First-principles data

[LAK on r²SCAN geometries] amorphous oxide with a metal composition of In:Ga:Zn = 3:1:2, In atom (bonded to 6 O at 2.13 to 2.27 Å), defect-free quenched configuration #5 (remark: such values missed their lab check, which had only other elements; a learned potential made the glass): ¹¹⁵In NQCC (C_Q) = -104 MHz